[HISS] C DB (C3≡C•, central C on a top-layer Si site) near the SiO2/4H-SiC interface (polar faces, model 4), 0.9 Å into the 4H-SiC from interface 1, the Si face, (0001), of 4H-SiC against SiO2, total charge 0, reaction: C• + H2O → C-OH + H (remark: one path at one site in one model; not checked against measurements): IS energy referenced to the separated reactants, neutral dangling bond and gas-phase H2O = 0.13 eV, saddle-point energy relative to the neutral dangling bond and H2O at infinite separation = 2.75 eV, formation energy of the final state from the neutral dangling bond and gas-phase H2O = 1.67 eV